We ran r2SCAN+rVV10 on WCl5 adsorbed on a full inhibitor layer of acetic acid (bound by AcOH + NH2* → C2H3O2* + NH3; 4.3 per nm²), less one molecule per cell, on amorphous Si3N4 with 4.3 NH2 and 4.3 NH per nm² (1.16 nm² cell) (remark: one patch of a glass that a learned potential made; the slab has a lower form) and found that its d(W_mol···O_inh), shortest is 2.08 Å, its h(W) of the precursor above the uppermost heavy atom of the unperturbed layer is 1.4 Å and its sum of the Bader net atomic charges over the adsorbed molecule is -0.10 e.